r2SCAN+U predicts that rhombohedral Fe5V3O12 (R3, No. 146) has a volume of 10.2 Å³/atom. HSEsol predicts that orthorhombic NaLiAl2Se4 (Amm2, No. 38) has a calculated least direct gap of 2.64 eV, a density of 3.58 g/cm³ and an energy above competing phases of 37 meV/atom. GW (G0W0 from r2SCAN) gives AgCoS2 (R-3m) (start: r²SCAN) a calculated band gap of 1.08 eV. HSE06 hybrid DFT predicts that SrS2O7 (Pmn21) has a calculated least direct gap of 7.26 eV.